| crystal | symmetry | theory | ΔH_f [eV/atom] |
|---|---|---|---|
| NiVO3 | P-1 | r2SCAN+U | -2.0 |
| orthorhombic LaPd5In2 | Immm | DFT (r2SCAN) | -0.7 |
| monoclinic Sr3Ag2Sn4 | C2/m | DFT (r2SCAN) | -0.6 |
| orthorhombic Sc2TiNiCu2Al3 | Amm2 | DFT (r2SCAN) | -0.5 |
| monoclinic Zr2TeSe2 | C2/c | DFT (r2SCAN) | -1.3 |
| cubic Sc3GaC | Pm-3m | DFT (r2SCAN) | -0.8 |
| tetragonal NbMnCoGa | I-4m2 | DFT (r2SCAN) | -0.2 |
| triclinic Ti5VS10 | P-1 | DFT (r2SCAN) | -1.5 |